| Formula | Space group | System | Method | Remark | Result |
|---|---|---|---|---|---|
| BaRu2O6 | No. 55 | - | r²SCAN+D3(BJ)-ATM | - | formation energy -1.6 eV/atom |
| Sr2Ca2Bi2S (100) | No. 139 | 12.9 Å film | HSE12 | - | computed band gap 0.4 eV |
| MgLaPdSi2 | I-4m2 | (100) surface, 10.4 Å film | LDA | - | work function 3.9 eV |
| MgHfPt14 | P4/mmm | - | HSEsol | - | density of states within about 0.4 eV of the Fermi level 0.770 states/eV per atom |
| YPdAs2 | No. 129 | - | HSE06 | doubtful: it includes the strain energy of another functional's geometry | formation energy -1.0 eV/atom |
| Ba4ZrTa3O12 | No. 166 | - | BEEF-vdW | doubtful: it includes the strain energy of another functional's geometry | formation energy -3.0 eV/atom |
| Ba4Te2PS7 | P1 | close pair | r²SCAN+rVV10 | doubtful: the reference from which the result counts may be unsound | interaction energy of the pair (negative for attraction) -3.907 eV |
| MgRuGa | Amm2 | (100) surface, 6.3 Å film | r²SCAN+SOC | - | density of states within about 0.2 eV of the Fermi level 0.729 states/eV per atom |
| HfGe3Si2N8 | No. 12 | substitutional carbon on the nitrogen site (next to 1 Ge, 1 Hf and 2 Si), 1 in 16 | r²SCAN | - | computed widest gap near the Fermi level 0.628 eV; computed gap between filled and empty levels 0.628 eV |
| B11 TiAu | - | substitutional cadmium on the gold site, 1 in 16 | r²SCAN+SOC | doubtful: it includes the strain energy of another functional's geometry | substitution energy 0.8 eV |
| Mn2Co4AlSn | C2/m | - | r²SCAN | - | density of states within about 0.4 eV of the Fermi level 0.594 states/eV per atom; spin polarisation near the Fermi level 17.10 %; largest spin moment on one atom 3.163 μB |
| Mo4GaGeC2 | No. 187 | - | vdW-DF3-opt1 | - | density of states within about 0.2 eV of the Fermi level 0.542 states/eV per atom |
| MoCoNi2 (100) | No. 139 | 5.2 Å film | PBEsol | - | net magnetic moment 0.2 μB/atom |
| Ag4TiSe4 | No. 82 | substitutional iodine on the selenium site, 1 in 20 | LDA | doubtful | net spin moment of the cell 0.000 μB; largest spin moment on one atom 0.000 μB |
| Ni2Sn (10-10) | No. 194 | 11.0 Å film | SOGGA | - | density of states within about 0.2 eV of the Fermi level 0.733 states/eV per atom |
| beta-W-type Nb3In | - | - | r²SCAN+D3(BJ) | - | density of states within about 0.4 eV of the Fermi level 1.233 states/eV per atom |